Simulation summary

(010)-oriented β-Ga₂O₃ with a hydroxylated surface (terminal OH: 5.8 × 10¹⁴ cm⁻², bridging OH: 5.8 × 10¹⁴ cm⁻²), surface Ga atom (bonded to 5 O, and to O of the adsorbate; 1.8 Å below the adsorbate-free surface's top heavy atom) beside the adsorbed product of the step O-GaEt2* + N2O → O-GaEt(OEt)* + N2 (earlier: GaEt3 binds at O-H and loses Et as C2H6), 0.73 nm⁻² coverage
functional: HSE06 ΔSCF on r2SCAN+rVV10 geometries
remark: its lab check passed, but had no case like this; the product may have lower forms
binding energy offset of the gallium 2p3/2 photoemission peak from the substrate's own peak: -0.15 eV

hydroxylated rutile SnO₂(110) with terminal OH groups at 4.7 per nm² and bridging OH groups at 4.7 per nm², Ga atom (in CH4GaO; bonded to O and C, and to 2 O of the surface) of the adsorbed product of the step O-GaMe2* + H2O → O-GaMe(OH)* + CH4 (earlier: GaMe3 binds at O-H and loses Me as CH4), 0.78 nm⁻² coverage
functional: r2SCAN ΔSCF on r2SCAN+rVV10 geometries
remark: not checked against measurements; the product may have lower forms
Ga 2p3/2 XPS chemical shift vs. Ga bonded to 3 C in gas-phase TMGa: -0.29 eV
ground-state (initial-state) contribution to the Ga 2p3/2 binding-energy shift relative to Ga bonded to 3 C in gaseous GaMe3: 0.47 eV
final-state term of the Ga 2p3/2 CLS (total minus initial-state part) relative to Ga bonded to 3 C in gaseous GaMe3: -0.76 eV

GaN(101̄0) with 1 ML of NH₂ on Ga and 1 ML of H on N (1 ML = one per top-layer atom of that element), surface Ga atom (bonded to 3 N, and to S of the adsorbate; 1.8 Å below the adsorbate-free surface's top heavy atom) beside the adsorbed product of the step NH2* + H2S → SH* + NH3, 1.01 nm⁻² coverage
functional: HSE06 ΔSCF on r2SCAN+rVV10 geometries
remark: its lab check passed, but had no case like this; the product may have lower forms
binding energy offset of the gallium 2p3/2 photoemission peak from the substrate's own peak: 0.29 eV